Neutral Pd on the Mg site (site 4 of 4) in Mg3Pd in P6_3cm (calculated in a cell of 24 atoms) was studied in r2SCAN+SOC, where its electronic DOS in a window of about ±0.4 eV centered on the Fermi energy equals 0.405 states/eV per atom. Within WC, AuSn3Sb(100) in P2_1/c (thickness t = 9.6 Å) is found to have an electron work function of 4.25 eV. rhombohedral trinickel diselenide(0001) in R32 (thickness t = 19.0 Å) was studied in rVV10, where its electronic DOS in a window of about ±0.2 eV centered on the Fermi energy equals 0.647 states/eV per atom. The (100) surface of ZnIn2SnSb4 in I-42m (16.0 Å film) was studied in MS0, where its electron affinity (EA) equals 4.58 eV.